DFT results

Crystal, Space group, Method, Plasma energy ħω_p [eV], Root-mean-square Fermi velocity [×10⁵ m/s], Electrical resistivity times electron MFP [×10⁻¹⁶ Ω m²], Minimum plasma frequency [eV], Maximum plasma energy ħω_p [eV], Resistivity × MFP along the best axis [×10⁻¹⁶ Ω m²]
HfNbNi2Si4, P4mm, r²SCAN, 2.69, 3.59, 26.3, 2.24, 2.88, 23.1